First-principles data

- adsorbed C2H4 on the hydroxylated (-111) surface of monoclinic HfO2, with 2.3 terminal and 2.3 bridging OH groups per nm², not dissociated, surface concentration 0.76E14 cm-2: RPBE-D3//r2SCAN+rVV10 (remark: not checked against measurements) electronic adsorption energy ΔE_ads, exothermic negative -0.48 eV